Formula; Space group; Method; Density of states N(E) averaged over approximately E_F ± 0.2 eV [states/eV per atom]
TaVN2; Cm, monoclinic; PBE; 0.427